Calculated properties

Calculations on trigonal TlGeVCl<sub>6</sub> (P312) with r2SCAN+U+rVV10 yield an energy of formation of -1.18 eV per atom.
Calculations on tetragonal CaCu<sub>8</sub>Zn<sub>4</sub> (I4/mmm) with r²SCAN yield an energy of formation of -0.09 eV per atom.
With r2SCAN+U, we obtain for triclinic Cu<sub>3</sub>GaV<sub>4</sub>O<sub>14</sub> (P1) an energy of formation of -1.92 eV per atom.
With r2SCAN+U, we obtain for monoclinic V<sub>2</sub>O<sub>4</sub>(OH) (C2/m) an energy of formation of -2.11 eV per atom.
With r²SCAN, we obtain for orthorhombic La<sub>3</sub>Ni<sub>2</sub>Al<sub>3</sub> (Cmcm) an energy of formation of -0.44 eV per atom.
Calculations on rhombohedral V<sub>3</sub>Mo<sub>2</sub> (R-3m) with r²SCAN yield an energy of formation of -0.12 eV per atom.
With r2SCAN+U, we obtain for RbV3F9 (P6/mmm) an energy of formation of -3.18 eV per atom.
With r2SCAN+rVV10, we obtain for monoclinic C<sub>6</sub>H<sub>7</sub>N<sub>3</sub>O (C2/c) an energy of formation of -0.13 eV per atom.
Calculations on orthorhombic CsAc<sub>2</sub>F<sub>7</sub> (Cmmm) with r²SCAN yield an energy of formation of -4.13 eV per atom.
With r²SCAN, we obtain for tetragonal Au<sub>2</sub>PdIn (P4/mmm) an energy of formation of -0.31 eV per atom.
Calculations on CmS (Fm-3m) with r²SCAN yield an energy of formation of -2.15 eV per atom.
With r2SCAN+rVV10, we obtain for monoclinic RbReCl<sub>6</sub> (C2/c) an energy of formation of -1.29 eV per atom.
With r²SCAN, we obtain for tetragonal CaFeRuSi<sub>2</sub> (I-4m2) an energy of formation of -0.56 eV per atom.
Calculations on triclinic C<sub>34</sub>H<sub>26</sub>O<sub>4</sub> (P-1) with r2SCAN+rVV10 yield an energy of formation of -0.07 eV per atom.
With r²SCAN, we obtain for Y2PdIn (P4/mmm) an energy of formation of -0.69 eV per atom.
With r²SCAN, we obtain for monoclinic Na<sub>3</sub>OsO<sub>4</sub> (P2/c) an energy of formation of -1.60 eV per atom.
Calculations on Hf2Co7 (Fmmm) with r²SCAN yield an energy of formation of -0.20 eV per atom.
With r²SCAN, we obtain for orthorhombic VFeSi<sub>2</sub> (Immm) an energy of formation of -0.38 eV per atom.
Calculations on Hf4ZnGa10Al (P4mm) with r²SCAN yield an energy of formation of -0.40 eV per atom.
Calculations on tetragonal WCrIr<sub>6</sub> (P4/mmm) with r²SCAN yield an energy of formation of -0.31 eV per atom.
With r²SCAN, we obtain for Ca2LaNi2 (C2/c) an energy of formation of -0.08 eV per atom.
Calculations on MnP-type PdGe (Pnma) with r²SCAN yield an energy of formation of -0.42 eV per atom.
Calculations on monoclinic CH<sub>6</sub>MnN<sub>10</sub> (P2<sub>1</sub>/c) with r2SCAN+rVV10 yield an energy of formation of 0.04 eV per atom.
With r²SCAN, we obtain for La2Rh4ZnSi3 (P-4m2) an energy of formation of -1.00 eV per atom.
With r²SCAN, we obtain for tetragonal ThZrGe<sub>2</sub>O<sub>8</sub> (I-4m2) an energy of formation of -2.85 eV per atom.
Calculations on monoclinic KCu(HSeO<sub>3</sub>)<sub>2</sub>Br (P2/c) with r2SCAN+U yield an energy of formation of -1.11 eV per atom.
Calculations on Yb2Te4SO14 (P-1) with r²SCAN yield an energy of formation of -1.79 eV per atom.
Calculations on triclinic C<sub>36</sub>H<sub>36</sub>N<sub>2</sub>Si<sub>2</sub> (P-1) with r2SCAN+rVV10 yield an energy of formation of -0.01 eV per atom.
Calculations on Rb2MnCl5 (I4mm) with r2SCAN+U+rVV10 yield an energy of formation of -1.79 eV per atom.
With r²SCAN, we obtain for orthorhombic Mg<sub>2</sub>Ag<sub>4</sub>Sn (Immm) an energy of formation of -0.07 eV per atom.
With r²SCAN, we obtain for tetragonal Zr<sub>2</sub>Ga<sub>2</sub>Al (P4/mbm) an energy of formation of -0.64 eV per atom.
Calculations on Ti5NbSb2 (P-4m2) with r²SCAN yield an energy of formation of -0.43 eV per atom.